Formula & Symmetry & System & Method & Remark & Result \\
\hline
CaSc$_2$Cu$_9$ intermetallic & C2/m & neutral point defect Cu$_{Sc}$, 36-atom supercell & HSEsol & doubtful: the k-mesh, or the interpolation on it, may be too coarse & D(E) averaged from about 0.4 eV below to about 0.4 eV above E$_F$ 0.425 states/eV per atom \\
potassium tantalum niobium oxide (K$_2$TaNbO$_6$) & Fm$\bar{3}$m & - & vdW-DF-cx & - & Voigt–Reuss–Hill shear modulus 122.1 GPa; Young's modulus (Voigt–Reuss–Hill average) 302.3 GPa; mixing enthalpy with respect to Pm$\bar{3}$m KTaO$_3$ and Pm$\bar{3}$m KNbO$_3$ 0.529 meV per atom; isotropic Poisson ratio (VRH) 0.238; longitudinal acoustic velocity (polycrystalline average) 7.854 km/s; polycrystalline shear wave velocity 4.605 km/s \\
LaSeS & Cm & - & HSE06 hybrid DFT & - & mean nearest-neighbour distance of Se 2.575 Å; mean nearest-neighbour distance of S 2.529 Å \\
lanthanum indium germanide (La$_2$InGe) & Amm2 & (110) face, 9.4 Å thick layer & r2SCAN meta-GGA & - & work function Φ 3.25 eV \\
wurtzite-stannite Cu$_2$HgSiSe$_4$ & - & point defect Ti$_{Hg}$, substituted fraction x = 1/4 & DFT (PBEsol) & doubtful: the moment doesn't fit the electron count, so bands are partly filled on this k-mesh & total magnetic moment per cell 1.892 μ_B; largest single-site spin moment (m$_{max}$) 1.314 μ_B \\
Re2SSe3 & P-1 & sheet, 2 layers & HSE06+D3 & - & calculated direct band gap 1.929 eV \\
indium gallium aluminum nitride (InGa$_5$Al$_2$N$_8$) & C222 & neutral point defect Ga$_{Al}$, 32-atom supercell & HSE06 hybrid DFT & - & calculated largest E$_g$ near the Fermi energy 2.935 eV; calculated HOMO-LUMO gap 2.935 eV \\
CaFeO2Cl & C2/m & (100) surface, 18.7 Å film & r2SCAN meta-GGA & not the ground state & ionization potential 5.48 eV \\
Pb$_4$SnS$_4$Se & Imm2 & - & HISS+SOC & doubtful: the gap is so narrow that the bands may be inverted & CBM effective mass 0.08 mₑ \\
RuIr4 & I4/m & (110) surface, 12.8 Å film & HSE06 hybrid DFT & - & D(E) averaged from about 0.2 eV below to about 0.2 eV above E$_F$ 0.773 states/eV per atom \\
infinite-layer CaCuO$_2$ & - & point defect Sc$_{Cu}$, substituted fraction x = 1/8 & HSE06 hybrid DFT & - & D(E) averaged from about 0.4 eV below to about 0.4 eV above E$_F$ 0.129 states/eV per atom \\
Pb$_6$Se$_5$Te & P$\bar{3}$m1 & point defect Bi$_{Pb}$ (site 1 of 3), substituted fraction x = 1/18 & DFT (PBEsol) & - & substitution energy 0.77 eV \\
TiTa$_5$W$_6$ intermetallic & Immm & (001) face, 20.3 Å thick layer & vdW-DF3-opt2 & doubtful: it includes the strain energy of another functional's geometry & surface energy γ 3.09 J m-2 \\
AgCuZn$_2$ intermetallic & I$\bar{4}$m2 & neutral point defect Ag$_{Zn}$ (site 1 of 2), 36-atom supercell & DFT (PBEsol) & - & D(E) averaged from about 0.4 eV below to about 0.4 eV above E$_F$ 0.242 states/eV per atom \\
zirconium nitride (Zr$_4$N) & - & thin (110)-oriented layer, ≈11 Å thick, Zr → Ti substitution at the outermost Zr sites & r2SCAN meta-GGA & - & D(E) averaged from about 0.2 eV below to about 0.2 eV above E$_F$ 0.757 states/eV per atom; spin polarisation of the electronic states near the Fermi level 16.49 %; largest single-site spin moment (m$_{max}$) 0.985 μ_B \\
Sr$_3$Au$_4$Cu$_2$ intermetallic & C2/m & neutral point defect V$_{Cu}$, 27-atom supercell, elemental reference states & DFT-LDA & doubtful: it includes the strain energy of another functional's geometry & defect formation enthalpy ΔH$_f$ 0.30 eV \\